Crystal	Symmetry	Case	Functional	Remark	Result
hexagonal Ga3Pd2Sr	P6/mmm	Zr at the Sr position (Zr_Sr), x_Zr = 25%	GAM	-	N(E) within ~0.4 eV of EF 0.463 states/eV per atom
Ti2Ru3IrAl2	P4/mmm	Co substituting for Ru (next to 4 Al and 4 Ti), 1 in 12	r²SCAN	-	lattice parameter along the a axis 3.023 angstrom; c 12.06 angstrom; mean dopant–neighbour distance over the 8 closest atoms 2.589 angstrom; relative change in mean atomic volume -0.690 %
SnTeS4	Pmn21	sheet, 4 layers	r2SCAN+D3(BJ)	doubtful	electron effective mass m* 0.45 m_e
rhombohedral SnInCu	R-3m	(11-20) facet, film thickness 8.9 Å	vdW-DF-cx	-	N(E) within ~0.2 eV of EF 0.345 states/eV per atom
Nb2HfSi2	-	thin film exposing the (100) face, around 10 Å in thickness, indices relative to the ordered structure's axes, outermost Nb exchanged for Ti	vdW-DF-cx	-	electron work function 3.72 eV
monoclinic Al3Pd7	C2/m	(110) facet, film thickness 7.7 Å	PBEsol	-	surface energy γ 1.90 J/m²
Ag2HgGeS2Se2	Fmm2	(110) surface, 14.4 Å film	optPBE-vdW	-	electron affinity 5.53 eV
NiAlP	F-43m	-	PBEsol	-	stiffness matrix element C44 73.53 GPa; polycrystalline Poisson's ratio ν (Hill average) 0.352; polycrystalline longitudinal sound velocity 6.612 km/s; vt (polycrystal) 3.158 km/s; Debye temperature derived from elastic moduli 445.9 K